DFT results

PBE run on WN2 [P-6m2], (11-20) surface, 5.8 Å film finished: work function = 3.42 eV
PBEsol run on B20 cobalt monosilicide(001) surface, d_slab = 4.4 Å finished: work function = 4.70 eV [experiment: CoSi (P213): work function 4.87 eV (polycrystal)]
PBE run on KBiS2 [R-3m], (10-10) surface, 3.6 Å film finished: work function = 3.94 eV
PBE run on gamma-CuTi(101) surface [P4/nmm], d_slab = 16.6 Å finished: work function = 4.29 eV